Simulation summary

At the GGA-PBEsol level, YScInN3 (space group I4mm, tetragonal) shows a volume of 12.7 Å³/atom. At the r²SCAN level, Cd at the In position in wurtzite InN (space group P6_3mc, hexagonal) (5.56% Cd doping) (remark: doubtful: the moment doesn't fit the electron count, so bands are partly filled on this k-mesh) shows a theoretical gap between filled and empty levels of 0.000 eV. At the SevenNet-l3i5 (machine-learned potential) level, HfTiZrNbO8 (space group P2, monoclinic) shows a bulk modulus of 166 GPa. At the HSE06@PBE level, TlGaTe2(101) (space group I4/mcm, tetragonal) (d_slab = 5.3 Å) shows an ionization potential of 5.11 eV.